According to HSE, chalcopyrite zinc silicon arsenide has an E_form of -0.27 eV/atom. Measurements on it find a formation enthalpy of -92.9 kJ/mol.
According to r²SCAN, Ti2MoRu intermetallic [Fm-3m] has a width of the energy window where the principal components of Re ε differ in sign of 0.00 eV, a chroma √(a*² + b*²) of 4, a CIE L* of 78, an a* of 1, a CIELAB b* of -3 and a minimum ħω_p over polarizations of 7.14 eV.
According to linear response in PBEsol, the strontium gold silicide SrAu2Si2 [I4/mmm] has a dimensionless e-ph coupling constant of 0.42.
At the r²SCAN level, NaSbF4 [P2/c] shows a density of 3.47 g/cm3, a decomposition energy ΔE_d (compound minus competing phases) of 62 meV atom⁻¹ and a cohesive energy per atom of 3.82 eV/atom. Measurements on NaSbF4 (P21/c) find a density of 3.83 g/cm³.